First-principles data

Calculations on an O atom (bonded to 2 Ga and 1 Zn; 2.77 Å from the defect) at an O vacancy holding one H (charge +1; as H on metal; the missing O was bonded to 3 In and 1 Zn; nearest metals Zn at 2.0 Å, In at 2.0 Å, In at 2.7 Å, In at 3.1 Å and Ga at 3.3 Å) in amorphous InGaZnO4 (cooled at 3 K/ps) with r2SCAN meta-GGA (remark: such values missed their lab check; a learned potential made the glass) yield a quadrupole coupling C_Q of ¹⁷O of 2.75 MHz and a field-gradient asymmetry η of 0.74.